DFT results

Compound & Method & Remark & Result \\
\hline
AlH2Cl adsorbed on the Cu(111) surface & r²SCAN+rVV10//rev-vdW-DF2 & the same calculation in rev-vdW-DF2 missed its lab check & adsorption energy, with more negative values meaning stronger binding -2.11 eV; reaction energy of formation from solid aluminum, gaseous HCl and gaseous H2 -2.21 eV \\
the asymmetric 78° grain boundary (1 -3 -1)/(-4 2 -1) in MnP-type RhSi & PBEsol + Landauer transport & the same calculation in r2SCAN missed its lab check on pure metals' clean boundaries; a lower structure may exist & specific resistance (resistance × area) 5.09 fΩ m²; mean electron reflection probability for incidence from the (1 -3 -1) grain 70.6 %; mean electron reflection probability for incidence from the (-4 2 -1) grain 56.3 %; Landauer–Büttiker conductance per unit area 0.1245 ×10¹⁵ S/m² \\